Calculated properties

| formula | symmetry | functional | C_abs/V of a small sphere in water (400–700 nm) [μm²/μm³] | C_abs/V of a small sphere in water (700–1350 nm) [μm²/μm³] |
|---|---|---|---|---|
| HfPt5Si | P4/mmm | r2SCAN meta-GGA | 7.5 | 2.1 |